Simulation summary

Compound & System & Method & Remark & Impurity segregation energy with respect to a substitutional lattice site in bulk NiSi$_{2}$ (negative if bound) [eV] \\
\hline
As substituting for Si at the metastable form of the coincidence interface of Si-terminated NiSi2(111) with N-terminated TiN(111) & solute on an Si site 1.9 Å from the interface, one per 0.88 nm², 7:12 cell match, 10.9° rotation, TiN strain -2.8% and -2.8% & r2SCAN & not checked against measurements; an idealized interface, with no sites tried inside the TiN; the clean interface may be only metastable & -0.33 \\
P substituting for Si at the coincidence interface of Si-terminated NiSi2(111) with Si-terminated 3C-SiC(111) & substituting on the most open Si site, one solute atom per 1.13 nm², matched at 9:13 surface cells, rotated by 13.9°, SiC strained by 2.9% and 2.9% & r2SCAN & not checked against measurements; an idealized interface, with no sites tried inside the SiC & -0.80 \\